Task: estimate the HSE06 band edges on the r2SCAN+rVV10 line-up result for a wurtzite Al<sub>0.67</sub>Sc<sub>0.33</sub>N(0001) film sandwiched between two Pt(111) electrodes under short-circuit boundary conditions (8 cation planes thick, ordered alloy with zigzag chains of the rarer cation, fcc Pt strained to fit the film, abrupt single-domain model, with Si in place of all the outermost cations at its top interface, polarized toward the top interface) (remark: this method missed its lab check; an electrode reconstructed).
Answer: electron barrier (interface that the polarization points away from) 2.05 eV, electron barrier (interface that the polarization points toward) 2.78 eV, hole barrier (interface that the polarization points away from) 2.10 eV and hole barrier (interface that the polarization points toward) 1.36 eV